formula & case & functional & remark & C_Q (e²qQ/h) of ¹⁷O [MHz] \\
\hline
reduced-density amorphous InGaZnO4 (ρ = 4.75 g cm⁻³) & O atom (bonded to 1 In, 1 Ga and 1 Zn at 1.80 to 2.08 Å), melt-quench model no. 4, without defects & LAK on r2SCAN geometries & such values missed their lab check; a learned potential made the glass & 4.46 \\